Calculated properties

a-InGaZnO₄ at a low density of 5.53 g/cm³, O atom (bonded to 1 In, 1 Ga and 1 Zn; 3.78 Å from the defect) at interstitial H (charge -1; as a hydroxyl; nearest metals Ga at 2.3 Å, Ga at 2.4 Å, Ga at 3.0 Å, Ga at 3.0 Å and Ga at 3.1 Å) by r²SCAN (remark: not checked against measurements; a learned potential made the glass; metals trap two of the electrons, and in HSE06 such forms are almost never as stable as charge +1; includes a lasting rearrangement of the glass; without the cell's charged background, about 0.2 eV higher per unit of positive charge; with the core hole its sign may differ) => initial-state O 1s core-level binding energy shift relative to the O average in the defect-free film 0.35 eV, initial-state O 1s core-level binding energy shift relative to the same atom in the defect-free structure 0.67 eV